Calculated properties

PET-OMat-S+D3(BJ) (machine-learned potential) gives CaYScTe2Se2 [P2/m] a speed of sound (shear waves, polycrystal) of 2.376 km s⁻¹ and a Θ_D (elastic) of 256.4 K.
PBEsol predicts that Ba2Ti2S5O [I4/mmm] has a speed of sound (shear waves, polycrystal) of 3.281 km s⁻¹ and a Θ_D (elastic) of 400.5 K.
PET-MAD-S 1.6 (machine-learned potential) predicts that NbMoV8Si6 [I-42m] has a speed of sound (shear waves, polycrystal) of 4.369 km s⁻¹ and a Θ_D (elastic) of 607.0 K.
r2SCAN+rVV10 predicts that Ca4SnPbO8 [P2/m] has a speed of sound (shear waves, polycrystal) of 3.468 km s⁻¹ and a Θ_D (elastic) of 486.0 K.
PET-OMat-S (machine-learned potential) predicts that Li4As3PSe8 [Cm] has a speed of sound (shear waves, polycrystal) of 1.804 km s⁻¹ and a Θ_D (elastic) of 210.5 K.
SevenNet-0 (machine-learned potential) predicts that SnGeSi4O12 [C2] has a speed of sound (shear waves, polycrystal) of 3.024 km s⁻¹ and a Θ_D (elastic) of 406.9 K.
GFN1-xTB (tight binding) predicts that ordered GaAs0.75P0.25 [P-43m] has a speed of sound (shear waves, polycrystal) of 2.483 km s⁻¹ and a Θ_D (elastic) of 287.4 K.
PBEsol predicts that Bi2SeS2 [Pnma] has a speed of sound (shear waves, polycrystal) of 1.367 km s⁻¹ and a Θ_D (elastic) of 155.7 K.
LDA gives B4AsN3 [P-43m] a speed of sound (shear waves, polycrystal) of 7.566 km s⁻¹ and a Θ_D (elastic) of 1265 K.
PBE gives ordered InTe0.5Se0.5 [P4/mmm] a speed of sound (shear waves, polycrystal) of 1.833 km s⁻¹ and a Θ_D (elastic) of 199.1 K.
MACE-MPA-0 (machine-learned potential) gives HfZrTi2NbN5 [Imm2] a speed of sound (shear waves, polycrystal) of 3.854 km s⁻¹ and a Θ_D (elastic) of 577.9 K.
Stillinger-Weber (force field) predicts that Zn4TeSSe2 [Pm] has a speed of sound (shear waves, polycrystal) of 2.595 km s⁻¹ and a Θ_D (elastic) of 301.4 K.
PBEsol gives MgCd2Zn2Te5 [Imm2] a speed of sound (shear waves, polycrystal) of 1.733 km s⁻¹ and a Θ_D (elastic) of 183.4 K.
SevenNet-0 (machine-learned potential) gives Sc6Ga2BAl3N12 [P31m] a speed of sound (shear waves, polycrystal) of 3.828 km s⁻¹ and a Θ_D (elastic) of 555.2 K.
PBEsol predicts that K4AgAuP2 [C2/m] has a speed of sound (shear waves, polycrystal) of 1.777 km s⁻¹ and a Θ_D (elastic) of 196.1 K.
PBE+D3 predicts that Rb4ClF3 [Pm-3m] has a speed of sound (shear waves, polycrystal) of 1.744 km s⁻¹ and a Θ_D (elastic) of 191.6 K.
Stillinger-Weber (force field) predicts that Cd8Te6SeS [F-43m] has a speed of sound (shear waves, polycrystal) of 1.979 km s⁻¹ and a Θ_D (elastic) of 207.1 K.
SevenNet-0 (machine-learned potential) predicts that SnGe2O6 [C2] has a speed of sound (shear waves, polycrystal) of 1.968 km s⁻¹ and a Θ_D (elastic) of 260.8 K.
GFN1-xTB (tight binding) gives SiGe7 [P-43m] a speed of sound (shear waves, polycrystal) of 2.727 km s⁻¹ and a Θ_D (elastic) of 313.6 K.
r2SCAN gives ordered Al0.25Ga0.75Sb [P-43m] a speed of sound (shear waves, polycrystal) of 2.572 km s⁻¹ and a Θ_D (elastic) of 276.8 K.
PET-OMat-S (machine-learned potential) predicts that Cd3CoSe3S [Amm2] has a speed of sound (shear waves, polycrystal) of 1.828 km s⁻¹ and a Θ_D (elastic) of 204.6 K.
Tersoff (force field) predicts that ordered Si0.375Ge0.625 [P-43m] has a speed of sound (shear waves, polycrystal) of 3.647 km s⁻¹ and a Θ_D (elastic) of 431.5 K.
PBEsol predicts that Zn2SiO4 [Pbam] has a speed of sound (shear waves, polycrystal) of 3.510 km s⁻¹ and a Θ_D (elastic) of 560.9 K. When Zn2SiO4 (willemite, R-3) is measured, the Debye temperature is 815 K (298 K, calorimetric, effective value from heat capacity at room temperature).
PET-OMat-S (machine-learned potential) gives Mn4CoIr3Si4 [Pm] a speed of sound (shear waves, polycrystal) of 2.772 km s⁻¹ and a Θ_D (elastic) of 386.6 K.